First-principles data

| Formula | Space group | Theory | Electron effective mass [electron masses] |
|---|---|---|---|
| GePN3 | Amm2 | GGA-PBE | 0.44 |